DFT results

Pt2AgCu3 in Pm | GGA-PBEsol | energy of formation: -0.06 eV per atom
Sb2Ga2PAs3 in Pm | DFT-LDA | energy of formation: -0.05 eV per atom
barium titanium trisulfide in P6_3/mmc | GGA-PBE (remark: doubtful: it includes the strain energy of another functional's geometry) | energy of formation: -1.71 eV per atom
P4Te3 in R-3m | r2SCAN meta-GGA (remark: doubtful: it includes the strain energy of another functional's geometry) | energy of formation: 0.30 eV per atom
TiAlC2 in P4/mmm | GGA-PBEsol | energy of formation: -0.10 eV per atom
GePbC2 in R3m | GGA-PBEsol | energy of formation: 1.00 eV per atom
B3P2As in Imm2 | GGA-PBEsol | energy of formation: -0.29 eV per atom
TiGa3N4 in Pm-3m | GGA-PBE | energy of formation: -0.30 eV per atom